Simulation summary

[HSE] BeZnTe₂ [Pmc2₁] (remark: doubtful: it includes the strain energy of another functional's geometry): total energy with respect to the P4̄m2 structure = -2.59 meV/atom